Simulation summary

compound & case & method & remark & result \\
\hline
β-Si$_3$N$_4$(0001) surface with 6.0 OH and 6.0 NH groups per nm² & etch step (*N)2(*NH)SiF + HF(g) + NH3(g) → (*N)2SiF2···*NH2 + NH3(g) (HF adding across the Si-N back bond (to *NH), with NH3 as the proton's relay), A = 1.50 nm² per surface cell & RPBE//r²SCAN+rVV10 & not checked against measurements; a proton is already shared or passed in the adsorbed state; the surface is metastable, as it has a lower form & E$_{coads}$ of both molecules before reaction (negative if bound) -0.67 eV \\
α-cristobalite SiO2(101) with 4.9 single silanols per nm² & etch step (*O)3SiF + HF(g) + H2O(g) → (*O)2SiF2 + *OH + H2O(g) (HF breaking the Si-O back bond, with H2O as the proton's relay; biaxially strained by -4%), 1.50 nm² cell & r²SCAN+rVV10 & not checked against measurements & E$_{coads}$ (both molecules before reaction, negative when bound) -1.31 eV; energy of reaction for infinitely separated reactants and products 0.15 eV; energy of reaction for the most favourable site examined, with reactants and products at infinite separation -0.52 eV; energy of the adsorbed products relative to the separated reactants -0.26 eV \\